Bi5SbTe2Se7, two-dimensional structure; LDA (remark: doubtful: it includes the strain energy of another functional's geometry); ΔE_mix vs. isostructural 2D Bi5SbTe9 and 2D Bi5SbSe9 29.25 meV/atom
BiSbSeTe2 in R3m, two-dimensional structure, 3-layer; PET-OMat-S+D3(BJ) (machine-learned potential); cleaving energy 0.4 J m⁻²
InGaAlAs3 in P3m1, (11-20) surface, 8.1 Å film; LDA; ionization potential 5.3 eV
Hf3SeS5 in P31m; revPBE (remark: doubtful: it includes the strain energy of another functional's geometry); ΔE_f -1.5 eV per atom